Task: estimate the DFT (r2SCAN) result for CaMnS2 (P4/nmm, no. 129).
Answer: net moment 0.0 μB/atom

Task: estimate the r2SCAN+U result for SrCa3MnO5 (R3m, no. 160).
Answer: density 4.13 g/cm³ and energy above competing phases 42 meV/atom

Task: estimate the hybrid DFT (HSE06) result for TlSrI3 (Cmcm, no. 63).
Answer: calculated least direct gap 4.28 eV

Task: estimate the DFT (PBE) result for Li7N2F (C2/c, no. 15).
Answer: volume 11 Å³/atom

Q: What does DFT (PBE) give for Ir3Sn7 (Im-3m, no. 229)?
A: The density is 10.86 g/cm³, the energy above competing phases is 3 meV/atom, the cohesive energy is 4.66 eV/atom and the states at Fermi level is 0.21 per eV per atom.

Q: What does DFT (r2SCAN) give for ZnPt3O4 (Cmmm) (no spin)?
A: The bulk modulus is 188 GPa.

Q: What does r2SCAN+D3 give for Mg(OH)2·H2O (Cc, no. 9)?
A: The energy above competing phases is 26 meV/atom.

Task: estimate the r2SCAN+U result for Li3MnFe2F12 (P21212, no. 18).
Answer: density 3.56 g/cm³ and energy above competing phases 5 meV/atom